Q: What does PBEsol give for PdAuAg2 in Pmm2?
A: The largest Au–ligand distance in the first coordination shell is 2.860 angstrom.

As measured, Sn (Fd-3m) has a bulk modulus of 42.6 GPa (α (diamond cubic)).
Q: What does r2SCAN give for alpha-Sn in Fd-3m?
A: The bulk modulus B is 44 GPa.

Q: What does PBE+D3(BJ) give for HfSe2 (hafnium selenide) in Pa-3?
A: The VRH shear modulus G is 32.38 GPa, the Hill-averaged Young's modulus is 87.01 GPa and the energy relative to the 1T phase is 290.6 meV per atom.

Q: What does r2SCAN give for Cs2FeCoF6 (cesium iron cobalt fluoride) in P-3m1?
A: The theoretical Eg sampled on the k-grid (possibly larger than the full-zone gap, set to 0 when less than 0.1 eV) is 0.90 eV.